Ca2TiNbO6 (space group P4/mmm)
functional: DFT (r2SCAN)
E_f: -3.2 eV per atom